{"compound": "monoclinic Sr2Mg2Zn3AgSi4", "space_group": "Cm", "method": "PET-MAD-S 1.6 (machine-learned potential)", "speed of sound (shear waves, polycrystal) [km s⁻¹]": 2.844, "Debye temperature (elastic) [K]": 344.4}
{"compound": "orthorhombic Sr3Ga2SnSi", "space_group": "Imm2", "method": "DFT-HSE06", "minimum optical phonon frequency ω_min at the Γ point (imaginary modes negative) [cm^-1]": 58.05}